Simulation summary

When a free-standing (010) slab of polar orthorhombic (Pca21) HfO₂ with 8 cation layers (polar axis along c, 2 O per surface replaced by 2 F each, per 26 Å² cell) is calculated with r²SCAN+rVV10 (remark: not checked against measurements), the surface stress along the cell's 5.04 Å edge (positive if tensile) is 1.06 N/m, the surface stress perpendicular to the cell's 5.04 Å edge (positive if tensile) is 2.33 N/m and the magnitude of the shear surface stress along the cell's 5.04 Å edge is 0.01 N/m.